We ran rev-vdW-DF2 on the reaction CH3CH2OH* → CH2CH2OH* + H* on Ru(0001) precovered with 9.8 CO per nm² (1.02 nm² cell) (remark: this method missed its lab check on clean surfaces' barriers) and found that its activation barrier from the adsorbed reactant is 1.09 eV, its reverse activation barrier from the separately adsorbed products is 1.05 eV and its energy of the transition state less that on the clean surface, both relative to the gas is 0.24 eV.
We ran rev-vdW-DF2 with HSE06 band edges on Pt on Ta's site in Aurivillius-phase SrBi2Ta2O9 (space group Cmc21) (with the pure elements as reservoirs) (remark: not checked against measurements) and found that its formation energy with Fermi level in mid gap is 9.07 eV and its most stable charge with Fermi level in mid gap is -1 e.